First-principles data

Compound  Space group  Case  Theory  Result
Zr4CrN5  No. 87  -  LAK  magnetic moment per atom 0.3 Bohr magnetons per atom
SrAl2HfO6  No. 155  P = 12 GPa  PBEsol  cell parameter a 5.168 angstrom; c-axis lattice parameter 12.42 angstrom; theoretical density 7.215 g/cm³; mean nearest-neighbour (NN) spacing 1.920 angstrom